Simulation summary

Q: What does r2SCAN+rVV10 give for HfSSe (space group P-3m1) (-1.5% (0001) biaxial strain)?
A: The direction-averaged hole mass mh (harmonic mean) is 0.271 m₀, the energy relative to the unstrained structure is 5.624 meV per atom and the mean in-plane stress σ∥ (positive = tensile) is -2.586 GPa.

Task: estimate the GLLB-SC result for cubic CsSnBr3 (space group Pm-3m) (+0.5% biaxial strain in the (110) plane).
Answer: direction-averaged hole mass mh (harmonic mean) 0.088 m₀

Q: What does DFT (r2SCAN) give for O₁₂Sr₄Ti₃Zr (space group Pmmm) (P = 6 GPa)?
A: The direction-averaged hole mass mh (harmonic mean) is 1.208 m₀.

Q: What does DFT (PBEsol) give for LaLuO3 (space group C2/m) (+2% uniaxial strain along [100], other dimensions held) (remark: doubtful)?
A: The direction-averaged hole mass mh (harmonic mean) is 2.116 m₀.

Task: estimate the DFT (PBEsol) result for rhodochrosite (manganous carbonate) (remark: doubtful).
Answer: direction-averaged hole mass mh (harmonic mean) 3.133 m₀

Q: What does PBE+U give for Cu2ScGaO4 (space group P-3m1)?
A: The direction-averaged hole mass mh (harmonic mean) is 2.598 m₀.

Q: What does DFT (PBEsol) give for CoI₄K₂ (space group P2₁/m) (-0.8% (001) biaxial strain) (remark: doubtful)?
A: The direction-averaged hole mass mh (harmonic mean) is 2.661 m₀.

Task: estimate the DFT (PBEsol) result for Ca₂O₅Te (space group C2/c) (fixed Pb₂TeO₅ cell) (remark: doubtful).
Answer: direction-averaged hole mass mh (harmonic mean) 3.876 m₀